Computed values

[r2SCAN+rVV10] MoReS4 (C2/m, monoclinic), sheet, 2L: work function = 4.54 eV
[AM05] tetragonal WSi2 (I4/mmm), (110) surface, 9.0 Å film: work function = 4.31 eV; vs experiment: WSi2 (I4/mmm): work function = 4.62 eV
[PBEsol] WTa2 (Fmmm, orthorhombic), (010) face, thickness t = 4.6 Å: work function = 4.75 eV
[PBE] TiTaSi4 (C2/m), (110) surface, 6.9 Å film: work function = 3.66 eV
[AM05] InAl3 (P63/mmc), (0001) surface, 12.8 Å film: work function = 3.94 eV
[PBE] MnFe (P4/mmm, tetragonal), (110) face, thickness t = 5.1 Å (remark: doubtful): work function = 4.81 eV
[PBE] HfCoSi, (110) film, thickness ≈ 8 Å, indices referred to the ordered cell, Fe substituted for the outermost Co: work function = 3.78 eV
[revPBE] Pd2Au (Cmcm, orthorhombic), (001) face, thickness t = 9.9 Å: work function = 5.04 eV
[MS2] GaAlO3 (R3m), sheet, 2 layers (remark: doubtful): work function = 8.51 eV
[RPBE] hcp elemental silver (P6_3/mmc, hexagonal), (0001) face, thickness t = 14.1 Å: work function = 4.29 eV; vs experiment: Ag (Fm-3m): work function = 4.52 eV
[vdW-DF] CoNi6 (C2/m), (100) surface, 9.9 Å film: work function = 4.29 eV
[WC] beta-PtAl, (110) face, thickness t = 19.7 Å: work function = 4.90 eV